Calculated properties

Formula	System	Functional	Remark	BDE(0 K) [eV]
gas-phase dissociation Ru(allyl)Cl(CO)3 → Ru(allyl)(CO)3 + Cl	-	PBE0-D3(BJ)//ωB97X-D3(BJ)	not checked against measurements	3.42
reaction COCl2(g) → ClCO(g) + Cl(g)	-	B2GP-PLYP-D3(BJ)//ωB97X-D3(BJ)	not checked against measurements	3.17
gas-phase dissociation AlHMeCl → AlMeCl + H	-	B2GP-PLYP-D3(BJ)//ωB97X-D3(BJ)	not checked against measurements	3.49
gas-phase dissociation HfCl3(OPh) → HfCl3 + OPh	-	r²SCAN-D4//ωB97X-D3(BJ)	not checked against measurements	4.45
the gas-phase dissociation Sr(allyl) → Sr + allyl	-	ωB97M-V//ωB97X-D3(BJ)	not checked against measurements	1.45
gas-phase dissociation Sn(OH)(Me-amd) → Sn(OH) + Me-amd	Me-amd: N,N'-dimethylacetamidinato	B2GP-PLYP-D3(BJ)//ωB97X-D3(BJ)	not checked against measurements	3.66
loss of the allyl radical from gaseous Sn(C3H5)	-	CCSD(T)//ωB97X-D3(BJ)	not checked against measurements; an atom's spin-orbit lowering may be too small	2.04
reaction H2S2(g) → HSS(g) + H(g)	parent molecule: disulfane	CCSD(T)//ωB97X-D3(BJ)	not checked against measurements	3.10